{"formula": "ordered WTe0.25S1.75", "sg": "No. 6", "xc": "r2SCAN+rVV10", "remark": "doubtful: it includes the strain energy of another functional's geometry", "ΔH_mix relative to WTe2 (Pmn21) and WS2 (Pmn21) [meV/atom]": -5.655}